Computed values

compound & system & theory & remark & stable defect charge at EF − EV = 0, with EV that of a-InGaZnO4 [e] & stable charge state at the CBM of amorphous InGaZnO4 [e] \\
\hline
Cu_Ga-H complex near the a-Al2O3/a-InGaZnO4 interface & in the amorphous InGaZnO4, 1.9 Å away from interface 1 & TASK & one site in one model; shallow levels aren't counted & 0.00 & -1 \\
a-SiO2/a-InGaZnO4 interface with a nearby oxygen vacancy & in the amorphous SiO2, 0.3 Å away from interface 1 & HISS & one site in one model; shallow levels aren't counted; a nearby site is lower; a lower state of another sort isn't counted & 2 & 0.00 \\